ωB97M-V//r2SCAN+rVV10 gives NF$_{3}$ on a Si(100)-(2×1) slab whose dimers each hold one NH$_{2}$ and one H, with all NH$_{2}$ on the same side of the row (coverage 0.85 per nm², reacted: split into N (on Si) and 3 × F (on Si), 3 F-N bonds opened) (remark: not checked against measurements; other products may be lower) a reactive adsorption energy E$_{ads}$ vs. gas-phase adsorbate (more negative = stronger binding) of -11.67 eV.

r2SCAN+rVV10 gives Cl2 adsorbed on Si0.5Ge0.5(100)-(2×1), with one H on each dimer atom (coverage 0.82 per nm², reacted: split into Cl (on Ge) and Cl (on Si), 1 Cl-Cl bond opened) (remark: not checked against measurements; one random arrangement of the alloy; other products may be lower) a reactive adsorption energy E$_{ads}$ vs. gas-phase adsorbate (more negative = stronger binding) of -3.45 eV.